First-principles data

Fe6AsP2 (P-6) by revPBE (remark: doubtful: it includes the strain energy of another functional's geometry) => energy of mixing ΔE_mix (reference states: Fe2P and Fe2As, both in space group P-62m) -11.64 meV atom⁻¹